Simulation summary

crystal & symmetry & system & method & result \\
\hline
Rh$_4$PdAl$_5$ & P4/mmm, #123 & neutral vacant Rh site ($\mathrm{Va_{Rh}}$) (site 1 of 2), 40-atom cell, from the pure elements & DFT (r2SCAN) & ΔE$_f$ 2.34 eV \\
SrCaAg$_4$Ge$_2$S$_8$ & P222, #16 & - & DFT (r2SCAN) & average volume per atom 22.2 A^3/atom \\